O adsorbed on free-standing monolayer 1T-HfSe2
functional: r²SCAN+rVV10
remark: the same atoms are lower as another defect; not checked against measurements
binding energy of the free neutral atom to the sheet (positive if bound): 3.63 eV

transition state for gas-phase addition of HCl to RuOF4 to form Ru(OH)ClF4, on the S = 1 surface
functional: ωB97X-D3(BJ)
remark: spin-contaminated
imaginary frequency ν‡ (absolute value): 962 cm^-1
net Hirshfeld charge on the first reactant moiety: -0.10 e
net spin population (α − β) on the first reactant moiety: 1.99

CsCl-type nickel monoaluminide, niobium-for-nickel substitution
functional: DFT-PBEsol
remark: not checked against measurements
Ω_rel: 11.6 Å3
strain derivative of the formation energy under tensile biaxial strain in the (001) plane: -87 meV/%
dE_f/dε (uniaxial stress ∥ [100], tensile ε > 0): -26 meV/%

regular Si-Si bond with added H and OH near the interface of nitrided SiO2 on Si(001), 1.2 Å from interface 1 on the Si side
functional: hybrid DFT (HSE06)
remark: one site in one model; its rebonding leaves an atom further out short of a bond; the defect moves or rebonds away from this site
total spin moment in charge state -1: 1 Bohr magnetons
Hirshfeld spin population of the most spin-polarized atom, Si, charge state -1: 0.52 Bohr magnetons